formula, symmetry, case, theory, result
orthorhombic CoFe(100) slab, Cmmm, 6.9 Å film, PBEsol, average nearest-neighbor distance 2.363 Å; height difference between the highest and lowest nuclei in the film 5.509 Å; minimum atomic pair distance r_min 2.340 Å
GeSiO4, Pmn21, "(010) surface, 17.3 Å film", PBEsol, average nearest-neighbor distance 1.802 Å; height difference between the highest and lowest nuclei in the film 17.04 Å; minimum atomic pair distance r_min 1.768 Å
trigonal PbSiC₂(11-20) slab, P3m1, 5.1 Å film, PBE, average nearest-neighbor distance 1.961 Å; height difference between the highest and lowest nuclei in the film 4.270 Å; minimum atomic pair distance r_min 1.596 Å
hexagonal TaSiC₂(11-20) slab, P6₃mc, 6.4 Å film, PBEsol, average nearest-neighbor distance 1.889 Å; height difference between the highest and lowest nuclei in the film 4.943 Å; minimum atomic pair distance r_min 1.805 Å
SiO2, Pna21, "(010) surface, 14.1 Å film", PBEsol, average nearest-neighbor distance 1.601 Å; height difference between the highest and lowest nuclei in the film 12.99 Å; minimum atomic pair distance r_min 1.520 Å
β-Si₃N₄(0001) slab, P6₃/m, 5.8 Å film, LDA, average nearest-neighbor distance 1.652 Å; height difference between the highest and lowest nuclei in the film 4.798 Å; minimum atomic pair distance r_min 1.602 Å
Pb, -, "(0001) slab, about 15 Å thick, with Cd for the outermost Pb", PBE, average nearest-neighbor distance 3.456 Å; height difference Δz between the highest and lowest atoms 11.47 Å; nearest-neighbor distance between a substituted site and the rest of the film 3.443 Å
orthorhombic InGa₂N₃(010) slab, Imm2, 15.0 Å film, PBE, average nearest-neighbor distance 1.976 Å; height difference between the highest and lowest nuclei in the film 13.62 Å; minimum atomic pair distance r_min 1.884 Å
rhombohedral WSSe, R3m, "2D sheet, 5 layers", PBE+D3(BJ), average nearest-neighbor distance 2.453 Å; height difference Δz between the highest and lowest atoms 28.05 Å; average layer spacing d_avg 6.198 Å
epsilon-Ag₃Sn(100) slab, -, 12.2 Å film, PBE, average nearest-neighbor distance 2.982 Å; height difference between the highest and lowest nuclei in the film 10.04 Å; minimum atomic pair distance r_min 2.956 Å
orthorhombic MgAu₂SiS₄, Pmn2₁, "2D sheet, 2 layers", PBE+D3(BJ), average nearest-neighbor distance 2.234 Å; height difference Δz between the highest and lowest atoms 12.00 Å; average layer spacing d_avg 6.956 Å
MgTa2O6, P42/mnm, "(001) surface, 18.4 Å film", PBEsol, average nearest-neighbor distance 1.940 Å; height difference between the highest and lowest nuclei in the film 17.67 Å; minimum atomic pair distance r_min 1.850 Å